Calculations on LaAsI6 [R3] with r2SCAN+rVV10 yield a highest zone-center phonon frequency of the computed cell of 172.0 cm⁻¹ and a ΔE_mix vs. R-3 LaI3 and R-3 AsI3 of 20.09 meV/atom.
With PET-OMAD-S (machine-learned potential), we obtain for Sr6CaLa7 [Pm] a highest zone-center phonon frequency of the computed cell of 141.2 cm⁻¹ and a ΔE_mix vs. R3m Sr3Ca4 and R3m Sr3La4 of 38.35 meV/atom.
With r2SCAN meta-GGA, we obtain for KNaLi6Pb2O8 [P1] a highest zone-center phonon frequency of the computed cell of 613.2 cm⁻¹.
Calculations on Cd2P3Cl [C2/c] with DFT (PBEsol) yield a highest zone-center phonon frequency of the computed cell of 466.8 cm⁻¹.
With PET-OMat-S (machine-learned potential), we obtain for a two-dimensional crystal of TiS3 a highest zone-center phonon frequency of the computed cell of 545.0 cm⁻¹.
Calculations on Sr2CaPbO [P4/mmm] with DFT (PBEsol) yield a highest zone-center phonon frequency of the computed cell of 273.3 cm⁻¹.
With DFT (PBE), we obtain for rhombohedral perovskite LaGaO3 a highest zone-center phonon frequency of the computed cell of 664.6 cm⁻¹.
Calculations on BaPbSr2Sn4O12 [P4/mmm] with MACE-MPA-0 (machine-learned potential) yield a highest zone-center phonon frequency of the computed cell of 747.1 cm⁻¹.
With PBEsol+D3, we obtain for LiAgS [P4_2/mmc] a highest zone-center phonon frequency of the computed cell of 395.2 cm⁻¹.
Calculations on Sn2GeSi5C4 [Pm] with PET-MAD-S 1.6 (machine-learned potential) yield a highest zone-center phonon frequency of the computed cell of 985.1 cm⁻¹.
Calculations on ordered Al1.5Ga0.5O3 [R-3] with DFT (PBE) yield a highest zone-center phonon frequency of the computed cell of 702.0 cm⁻¹ and a ΔE_mix vs. R-3 Al2O3 and R-3 Ga2O3 of 12.10 meV/atom.
With DFT (PBE), we obtain for InGaB2N4 [Pm] a highest zone-center phonon frequency of the computed cell of 1093 cm⁻¹.
With PET-OMat-S (machine-learned potential), we obtain for Na2Li2Se3S [P3m1] a highest zone-center phonon frequency of the computed cell of 348.3 cm⁻¹.
With DFT-LDA, we obtain for CsRbClBr [P4/mmm] a highest zone-center phonon frequency of the computed cell of 127.3 cm⁻¹.
Calculations on CaSiO3 [R-3c] with MACE-MPA-0 (machine-learned potential) yield a highest zone-center phonon frequency of the computed cell of 1025 cm⁻¹.
With DFT (PBE), we obtain for SnSi5 [Cm] a highest zone-center phonon frequency of the computed cell of 486.7 cm⁻¹.